First-principles data

| Crystal | Space group | System | Theory | Result |
|---|---|---|---|---|
| tetragonal MgTaIr$_2$ | P4/mmm, #123 | - | HISS+SOC | density of electronic states g(E) within roughly 0.2 eV on either side of the Fermi level 0.436 states/eV per atom; average electron speed at the Fermi level 5.767 10⁵ m/s |
| trigonal TaPt$_2$SSe$_5$ | P3m1, #156 | - | DFT-LDA | density of electronic states g(E) within roughly 0.2 eV on either side of the Fermi level 0.341 states/eV per atom |
| trigonal Pt$_2$Al$_3$ | P-3m1, #164 | +1% uniaxial deformation along [11-20] | GGA-PBEsol | density of electronic states g(E) within roughly 0.2 eV on either side of the Fermi level 0.175 states/eV per atom; E(ε) − E(0) 0.875 meV per atom; uniaxial tensile stress (negative in compression) 1.995 GPa |
| HfZrZn2Ga4 | I4/mmm | - | vdW-DF-cx | density of electronic states g(E) within roughly 0.2 eV on either side of the Fermi level 0.263 states/eV per atom |
| tetragonal VIr | - | - | MS2 | density of electronic states g(E) within roughly 0.2 eV on either side of the Fermi level 1.036 states/eV per atom; average electron speed at the Fermi level 4.580 10⁵ m/s |
| trigonal BaRhSO$_6$ | P312, #149 | +2.25% shear, axes [0001] and [11-20] | N12 | density of electronic states g(E) within roughly 0.2 eV on either side of the Fermi level 0.417 states/eV per atom; spin polarisation near the Fermi level -66.92 %; maximum spin magnetic moment on a single atom 0.485 Bohr magnetons |
| monoclinic La$_2$IrRu$_2$Ni | C2/m, #12 | - | optB88-vdW | density of electronic states g(E) within roughly 0.2 eV on either side of the Fermi level 0.867 states/eV per atom |
| cubic UCo$_4$Sn | F-43m, #216 | +0.5% uniaxial deformation along [111] | WC | density of electronic states g(E) within roughly 0.2 eV on either side of the Fermi level 1.255 states/eV per atom |
| B2 RuAl | Pm-3m | +0.8% biaxial strain in the (110) plane | LAK | density of electronic states g(E) within roughly 0.2 eV on either side of the Fermi level 0.777 states/eV per atom; average electron speed at the Fermi level 5.674 10⁵ m/s; E(ε) − E(0) 1.163 meV per atom; average in-plane stress (tensile positive) 2.979 GPa |
| tetragonal MnNi$_3$Co$_3$Pt | P4mm, #99 | - | TM | density of electronic states g(E) within roughly 0.2 eV on either side of the Fermi level 0.806 states/eV per atom; spin polarisation near the Fermi level -53.13 %; maximum spin magnetic moment on a single atom 3.300 Bohr magnetons |
| rhombohedral Pt$_3$Cu$_4$ | R3m, #160 | (0001) biaxial strain, ε$_∥$ = +2%, ε$_⊥$ = 0 | GGA-PBEsol | density of electronic states g(E) within roughly 0.2 eV on either side of the Fermi level 0.545 states/eV per atom; E(ε) − E(0) 16.29 meV per atom; average in-plane stress (tensile positive) 9.277 GPa |
| copper | - | - | DFT-LDA | density of electronic states g(E) within roughly 0.2 eV on either side of the Fermi level 0.287 states/eV per atom; average electron speed at the Fermi level 11.18 10⁵ m/s |
| monoclinic Sc$_3$Se$_2$S$_2$ | C2/m, #12 | +2% uniaxial deformation along [010] | r²SCAN | density of electronic states g(E) within roughly 0.2 eV on either side of the Fermi level 0.434 states/eV per atom; E(ε) − E(0) 2.742 meV per atom; uniaxial tensile stress (negative in compression) 2.005 GPa |
| cubic TaPt | Pm-3m, #221 | constrained to the TaCo lattice | WC | density of electronic states g(E) within roughly 0.2 eV on either side of the Fermi level 1.166 states/eV per atom; average electron speed at the Fermi level 5.447 10⁵ m/s |
| hexagonal YGe | P6$_3$/mmc, #194 | starting prototype: NiAs | r²SCAN | density of electronic states g(E) within roughly 0.2 eV on either side of the Fermi level 0.801 states/eV per atom; average electron speed at the Fermi level 4.389 10⁵ m/s; energy per atom referenced to the Cmcm structure 334.1 meV per atom |
| Ge2SiC | R-3m | at 2 GPa | GFN1-xTB (tight binding) | density of electronic states g(E) within roughly 0.2 eV on either side of the Fermi level 0.506 states/eV per atom |